DFT results

| Formula | Symmetry | System | Method | Theoretical band gap [eV] |
|---|---|---|---|---|
| HfNi3 | Pmmn | - | HISS | 0.0 |
| ordered Cd₀.₈Mg₀.₂Se₀.₂Te₀.₈ | P1 | - | HSE06 hybrid DFT | 1.7 |
| V₂Ti | - | (110)-oriented slab, approximately 9 Å thick, with Sc on the outermost Ti sites | HSE06 hybrid DFT | 0.0 |
| Ni₂MgSi₂(100) surface | I4/mmm | 5.7 Å slab | HSE06 hybrid DFT | 0.0 |